crystal & space group & system & method & remark & result \\
\hline
hexagonal ordered Mg$_{0.625}$Zn$_{0.375}$ & No. 193 & Sn substitutional on Zn (Sn$_{Zn}$), 1/12 substitution & PBEsol & - & substitution energy -0.06 eV \\
Ta4Pt4Al3In & P-43m & - & PET-OMat-S (machine-learned potential) & - & transverse speed of sound in a polycrystal 2.394 km/s; elastic Debye temperature 298.7 K \\
Al$_{4}$Ir$_{2}$Mn & - & (0001)-oriented film, ~13 Å thick, indexed on the ordered crystal's axes, outermost Al replaced by In & PBEsol & - & work function 3.97 eV \\
ordered ZrZnGa$_{0.5}$Al$_{0.5}$ & - & (11$\bar{2}$0)-oriented film, ~8 Å thick, outermost Al replaced by Sn & PBEsol & - & mean distance to the nearest neighbour 2.635 Å; height between the outermost atoms 7.047 Å; distance from a replaced site to the nearest atom of the rest of the film 2.682 Å \\
Ba2MgZn3Si4 & P-4m2 & Sr substituting for Ba, 1 in 8 & SevenNet-0 (machine-learned potential) & - & substitution energy 0.03 eV \\
orthorhombic CN$_{4}$Zr$_{5}$ & No. 71 & (010) facet, 9.1 Å thin film & AM05 & - & density of states within about 0.2 eV of the Fermi level 0.324 states/eV per atom \\
monoclinic ordered Ba$_{0.5}$Ca$_{0.5}$Zn$_{2}$O$_{3}$ & No. 12 & - & MACE-MPA-0 (machine-learned potential) & - & volume 13.1 Å³/atom \\
Sc8SiAs3Te4 & R-3m & neutral As-on-Sc antisite (next to 3 As and 3 Te), 32-atom cell & r2SCAN & - & mean outward shift of the defect site's first shell of neighbours 0.087 Å; largest shift of a host atom 0.251 Å \\
monoclinic ordered SnS$_{1.6}$Se$_{0.4}$ & No. 12 & two-dimensional crystal, layer count 2 & r²SCAN+D3(BJ) & - & electron affinity 5.19 eV \\
Cu$_{4}$Ni$_{2}$Y & - & (101)-oriented film, ~8 Å thick, indexed on the ordered crystal's axes, outermost Cu replaced by Au & HSE06 & - & computed band gap 0.00 eV \\
Sc4AuGa3 & P4/mmm & neutral Au-on-Ga antisite (site 2 of 2), 32-atom cell, from the pure elements & WC & doubtful: it includes the strain energy of another functional's geometry & formation energy -0.47 eV \\
monoclinic copper germanate (CuGeO$_{3}$) & No. 14 & (010) facet, 6.8 Å thin film & LDA & - & largest spin moment on one atom 0.000 μB \\